First-principles data

Task: estimate the rev-vdW-DF2 result for a sheet of orthorhombic GeSe (2 layers).
Answer: average nearest-neighbor distance 2.554 angstrom, vertical distance between the top and bottom atoms 8.123 angstrom and mean layer spacing 5.547 angstrom

Task: estimate the PBE+D3(BJ) result for the (0001) β-Sn3N4 surface (6.9 Å film) (remark: doubtful: it includes the strain energy of another functional's geometry).
Answer: surface formation energy 1.49 J m⁻²

Q: What does GGA-PBE give for ordered Sn0.5Ge0.5Se0.5Te0.5 (space group R3m)?
A: The theoretical max. energy gap near EF is 0.423 eV and the theoretical energy gap between occupied and unoccupied states is 0.423 eV.

Task: estimate the GGA-PBE result for the (11-20) ordered In0.5Ga0.5Sb surface (space group P3m1) (8.9 Å film).
Answer: ionisation energy 4.76 eV